At the r2SCAN+rVV10 level, a neutral Ca atom on Ga's site in clean GaN(0001)-(2×2) with Ga adatoms (periodic surface cell, 1.05 nm²) (remark: this method missed its lab check; includes a rearrangement of the surface; the dopant has lost some of that site's bonds; the polar slab has an unscreened field) shows a segregation energy from the fifth atomic layer to an adatom's place (negative if favourable) of -0.26 eV.
At the RPBE//r2SCAN+rVV10 level, a neutral Ga atom on In's site in clean InN(0001)-2×2 with In adatoms (1.30 nm² cell) (remark: r2SCAN+rVV10 missed its lab check; its electronic state is in doubt) shows a segregation energy from the fifth atomic layer to an adatom's place (negative if favourable) of 1.03 eV, a segregation energy from the fifth atomic layer to the top atomic layer (a threefold site) (negative if favourable) of -0.05 eV and a segregation energy from the fifth atomic layer to the third atomic layer (negative if favourable) of 0.02 eV.
At the HSE06-D3(BJ)//r2SCAN+rVV10 level, a neutral Mg atom on Ga's site in clean GaN(0001)-2×2 with Ga adatoms (1.05 nm² cell) (remark: r2SCAN+rVV10 missed its lab check; the polar slab has an unscreened field) shows a segregation energy from the fifth atomic layer to an adatom's place (negative if favourable) of 0.92 eV, a segregation energy from the fifth atomic layer to the top atomic layer (a site that bears an adatom) (negative if favourable) of -0.31 eV, a segregation energy from the fifth atomic layer to the top atomic layer (a threefold site) (negative if favourable) of -0.54 eV and a segregation energy from the fifth atomic layer to the third atomic layer (negative if favourable) of -0.11 eV.
According to rev-vdW-DF2//r2SCAN+rVV10, a neutral Ga atom on Al's site in clean AlN(0001)-2×2 with Al adatoms (1.00 nm² cell) (remark: r2SCAN+rVV10 missed its lab check) has a segregation energy from the fifth atomic layer to an adatom's place (negative if favourable) of -2.43 eV, a segregation energy from the fifth atomic layer to the top atomic layer (a site that bears an adatom) (negative if favourable) of -0.84 eV, a segregation energy from the fifth atomic layer to the top atomic layer (a threefold site) (negative if favourable) of -0.36 eV and a segregation energy from the fifth atomic layer to the third atomic layer (negative if favourable) of -0.02 eV.
According to HSE06-D3(BJ)//r2SCAN+rVV10, a neutral Mg atom on In's site in clean InN(0001)-2×2 with In adatoms (1.30 nm² cell) (remark: r2SCAN+rVV10 missed its lab check; the polar slab has an unscreened field) has a segregation energy from the fifth atomic layer to an adatom's place (negative if favourable) of 1.36 eV, a segregation energy from the fifth atomic layer to the top atomic layer (a threefold site) (negative if favourable) of -0.46 eV and a segregation energy from the fifth atomic layer to the third atomic layer (negative if favourable) of -0.20 eV.
At the r2SCAN+rVV10 level, a neutral P atom on As's site in clean GaAs(111)B-(2×2) surface (periodic surface cell, 1.66 nm²) (remark: this method missed its lab check) shows a segregation energy from the fifth atomic layer to an adatom's place (negative if favourable) of 0.28 eV, a segregation energy from the fifth atomic layer to the top atomic layer (a site that bears an adatom) (negative if favourable) of 0.05 eV, a segregation energy from the fifth atomic layer to the top atomic layer (a threefold site) (negative if favourable) of 0.18 eV and a segregation energy from the fifth atomic layer to the third atomic layer (negative if favourable) of -0.08 eV.
According to rev-vdW-DF2//r2SCAN+rVV10, a neutral Sn atom on Ga's site in clean GaN(0001)-(2×2) with Ga adatoms (periodic surface cell, 1.05 nm²) (remark: r2SCAN+rVV10 missed its lab check; includes a rearrangement of the surface; the polar slab has an unscreened field) has a segregation energy from the fifth atomic layer to an adatom's place (negative if favourable) of -2.70 eV.